First-principles data

Compound	Symmetry	Case	Functional	Remark	Result
C6H4BrNO	P21	1 GPa	optPBE-vdW	doubtful: it relaxed to a cell whose proportions differ from the given one's by over 8%	calculated band gap 0.80 eV
γ′-AlCo3	-	(001) biaxial strain, ε = -1.5%	PBEsol	-	volume 10.9 Å³ per atom
cadmium hafnate	R-3	at the lattice parameters of CaHfO3	HLE17	doubtful	hole mass (harmonic mean over directions) 2.156 m_e
HfMoSi	P-62m	-	LDA	doubtful: it includes the strain energy of another functional's geometry	energy of formation -0.66 eV per atom
Hf2Ti2BiSb	I4mm	-	LDA	doubtful: it includes the strain energy of another functional's geometry	energy of formation -0.34 eV per atom
Sn3Si2GeN8	Cm	at 5 GPa	GW (G0W0@r²SCAN)	-	calculated band gap 2.50 eV
La6GeTe3S2	C2/m	uniaxially strained by -1.2% along [010]	PBEsol	-	density of states within about 0.4 eV of the Fermi level 0.475 states/eV per atom; energy relative to the unstrained cell 0.849 meV/atom; uniaxial stress, positive in tension -0.793 GPa
Ba3Ca2Nb4O15	P3m1	-	PBEsol	-	volume 13.6 Å³ per atom
Ag2Sb2MnSe6	C2	ordering with C2 symmetry, 44% of pairs unlike	PBEsol	-	density of states within about 0.4 eV of the Fermi level 0.312 states/eV per atom; spin polarisation near the Fermi level 34.75 %; largest spin moment on one atom 3.246 μB; energy relative to the C2/m order -0.246 meV/atom
Sr3PbTi2O9	P-3m1	-	SCAN	-	energy of formation -2.95 eV per atom
MgHgZn2Se2S2	Cm	-	r2SCAN	-	calculated smallest direct gap 1.407 eV
Sc3Ru2Pt	P4/mmm	-	r2SCAN	-	calculated band gap 0.00 eV
Mn2Ga3	P-3m1	(0001) biaxial strain, ε = -2.4%	PBEsol	-	net moment 0.62 μB per atom
K2SrPbSi2O7	P3	-	WC	-	hole mass (harmonic mean over directions) 6.914 m_e
Sn2In2Te5	P3m1	P3m1 order with 21% unlike pairs	MACE-MPA-0 (machine-learned potential)	doubtful: it includes the strain energy of another functional's geometry	energy relative to the P-3m1 order with 29% unlike pairs 1.356 meV/atom
CdHgS2	Pmc21	-	Stillinger-Weber (force field)	-	energy relative to the Pna21 order 0.010 meV/atom